{"compound": "B1 magnesium selenide", "method": "r2SCAN", "average vibrational frequency of the magnesium atoms [cm⁻¹]": 201, "average vibrational frequency of the selenium atoms [cm⁻¹]": 133}
{"compound": "monoclinic lanthanum oxyorthosilicate", "system": "at 600 K", "method": "r2SCAN", "size of cubic forces relative to harmonic forces in per cent for classical thermal motion": 20, "four-phonon percentage of the total scattering rate of heat-carrying phonons": 10, "percentage of κ_lat carried by phonon coherences": 34}
{"compound": "Ti4V2O9", "space_group": "Cc", "method": "r2SCAN+U", "mean on-site interatomic force constant (IFC) for Ti [N/m]": 282, "mean on-site interatomic force constant (IFC) for V [N/m]": 231, "mean on-site interatomic force constant (IFC) for O [N/m]": 192}
{"compound": "BaAg2O4", "space_group": "I41/a", "system": "positive charge carriers (holes)", "method": "r2SCAN + spin-orbit coupling", "remark": "The undoped crystal's own electrons and holes change the coefficient by 10 μV/K or more up to 10¹⁹ per cm³ at 900 K, and the second set's often at heavier doping and lower temperature too. Those values hang on the gap, and on giving electrons and holes the same relaxation time. r2SCAN usually makes a gap too narrow. HSE06 gives these bands a gap of 2.45 eV; The holes are so heavy that they may hop rather than move in bands, which the calculation assumes", "Seebeck coefficient (1e+18 cm⁻³ doping, 900 K) [uV/K]": 450, "Seebeck coefficient (1e+19 cm⁻³ doping, 900 K) [uV/K]": 683, "Seebeck coefficient (1e+20 cm⁻³ doping, 900 K) [uV/K]": 500, "Seebeck coefficient (1e+21 cm⁻³ doping, 900 K) [uV/K]": 302}
{"compound": "SrNi(SO4)2", "space_group": "R-3", "method": "r2SCAN+U", "isochoric specific heat capacity (298 K) [J/(g K)]": 0.580}
{"compound": "HgCdTe2", "space_group": "Cm", "method": "r2SCAN + spin-orbit coupling", "remark": "The undoped crystal's own electrons and holes change the coefficient by 10 μV/K or more up to 10¹⁸ per cm³ at 300 K, up to 10¹⁹ at 600 K and up to 10²⁰ at 900 K, and the second set's often at heavier doping and lower temperature too. Those values, of which some even have their sign reversed, hang on the gap, and on giving electrons and holes the same relaxation time. r2SCAN usually makes a gap too narrow. HSE06 gives these bands a gap of 0.45 eV", "Seebeck coefficient along the maximum-conductivity direction at zero doping and T = 300 K [uV/K]": -164, "Seebeck coefficient along the maximum-conductivity direction at zero doping and T = 600 K [uV/K]": -124, "Seebeck coefficient along the maximum-conductivity direction at zero doping and T = 900 K [uV/K]": -107, "intrinsic S at T = 300 K along the principal axis with the second-largest σ [uV/K]": -176, "intrinsic S at T = 600 K along the principal axis with the second-largest σ [uV/K]": -111, "intrinsic S at T = 900 K along the principal axis with the second-largest σ [uV/K]": -94}
{"compound": "BaAl2Si2", "space_group": "Cmcm", "method": "r2SCAN + spin-orbit coupling", "remark": "The undoped crystal's own electrons and holes change the coefficient by 10 μV/K or more up to 10²¹ per cm³ at 300 K, up to 10²¹ at 600 K and up to 10²¹ at 900 K, and the second set's often at heavier doping and lower temperature too. Those values, of which some even have their sign reversed, hang on the overlap, and on giving electrons and holes the same relaxation time. r2SCAN can close a real gap", "undoped conductivity σ along lattice vector a divided by scattering time τ at 300 K [×10¹⁸ per Ω m s]": 120, "undoped conductivity σ along lattice vector a divided by scattering time τ at 600 K [×10¹⁸ per Ω m s]": 130, "undoped conductivity σ along lattice vector a divided by scattering time τ at 900 K [×10¹⁸ per Ω m s]": 130, "undoped conductivity σ along lattice vector b divided by scattering time τ at 300 K [×10¹⁸ per Ω m s]": 110, "undoped conductivity σ along lattice vector b divided by scattering time τ at 600 K [×10¹⁸ per Ω m s]": 110, "undoped conductivity σ along lattice vector b divided by scattering time τ at 900 K [×10¹⁸ per Ω m s]": 110}
{"compound": "cesium monoantimonide (CsSb)", "space_group": "P212121", "method": "r2SCAN and r2SCAN+rVV10", "static dielectric constant κ": 9.9}
{"compound": "Sc3RhC4", "space_group": "C2/m", "method": "r2SCAN + spin-orbit coupling", "remark": "The undoped crystal's own electrons and holes change the coefficient by 10 μV/K or more up to 10²¹ per cm³ at 300 K, up to 10²¹ at 600 K and up to 10²¹ at 900 K, and the second set's often at heavier doping and lower temperature too. Those values hang on the overlap, and on giving electrons and holes the same relaxation time. r2SCAN can close a real gap", "electrical conductivity divided by relaxation time (undoped, third-best conducting axis, 300 K) [×10¹⁸ per Ω m s]": 35, "electrical conductivity divided by relaxation time (undoped, third-best conducting axis, 600 K) [×10¹⁸ per Ω m s]": 37, "electrical conductivity divided by relaxation time (undoped, third-best conducting axis, 900 K) [×10¹⁸ per Ω m s]": 39}
{"compound": "CaAu2O4", "space_group": "I41/a", "system": "at 600 K", "method": "r2SCAN", "frequency at which the normalised accumulated lattice thermal conductivity reaches 50% [cm⁻¹]": 50, "frequency at which the normalised accumulated lattice thermal conductivity reaches 90% [cm⁻¹]": 138}
{"compound": "ZnBe2Te3", "space_group": "Cc", "method": "r2SCAN", "root-mean-square displacement of Zn along one axis at 298 K [Å]": 0.108, "root-mean-square displacement of Be along one axis at 298 K [Å]": 0.105, "root-mean-square displacement of Te along one axis at 298 K [Å]": 0.088}
{"compound": "Sr6Sc2Al4O15", "space_group": "C2", "method": "r2SCAN", "RMS atomic displacement (Al, a axis, 298 K) [Å]": 0.065, "square root of the b-axis mean-square displacement of Al at 298 K [Å]": 0.062, "r.m.s. amplitude of thermal vibration of Al along the c-axis at T = 298 K [Å]": 0.062, "RMS atomic displacement (O, a axis, 298 K) [Å]": 0.093, "square root of the b-axis mean-square displacement of O at 298 K [Å]": 0.095, "r.m.s. amplitude of thermal vibration of O along the c-axis at T = 298 K [Å]": 0.091}